Simulation summary

mTASK run on rock-salt strontium oxide in #225, +2.4% biaxial strain in the (110) plane finished: calculated minimum direct band gap = 5.526 eV; vs measured: unstrained SrO (NaCl structure, Fm-3m): smallest direct gap 5.79 eV (2 K, at X)
r2SCAN run on trigonal Mg3Pt2ZnSi2 in #156 finished: volumetric mass density = 7.440 g/cm3, average nearest-neighbor distance = 2.601 Å, lattice parameter a = 4.240 Å, unit-cell parameter c = 8.381 Å, mean distance d_avg of the 3 nearest atoms from the Pt site = 2.449 Å
PET-OMat-S (machine-learned potential) run on triclinic SnPbGe2Si8 in #1 finished: bulk modulus B0 = 67 GPa
PET-OMat-S (machine-learned potential) run on hexagonal NaGeP in #186 finished: lowest ω_opt(Γ) (< 0 if imaginary) = 44.90 cm^-1, directionally averaged lattice thermal conductivity κL at 300 K = 4.129 W m⁻¹ K⁻¹, 300 K lattice thermal conductivity (LTC) transverse to the c axis = 5.364 W m⁻¹ K⁻¹, lattice thermal conductivity in the c direction at 300 K = 1.659 W m⁻¹ K⁻¹, Tr(κL)/3 at 300 K with zero isotopic mass variance = 4.264 W m⁻¹ K⁻¹
r2SCAN+rVV10 run on BaSrGe4P4 in P2/m finished: lattice parameter a = 6.746 Å, unit cell dimension b = 3.904 Å, unit-cell parameter c = 8.858 Å, volumetric mass density = 4.704 g/cm3, average nearest-neighbor distance = 2.629 Å, angle between the a and c axes of the conventional cell = 104.6 degrees
PBEsol run on orthorhombic Rb3CuI2 in #71, +1% biaxial strain in the (001) plane finished: lowest ω_opt(Γ) (< 0 if imaginary) = 34.12 cm^-1
r2SCAN run on rhombohedral Ti3Mo2 in #166 finished: 300 K lattice-scattering resistivity in the basal plane = 70.07 μΩ·cm, ρc (phonon-limited, 300 K) = 39.47 μΩ·cm, λe-ph = 0.815, electronic mean free path ℓ at 300 K = 2.010 nm
PBEsol+SOC run on CsLiS in P4/nmm finished: calculated electronic band gap = 2.58 eV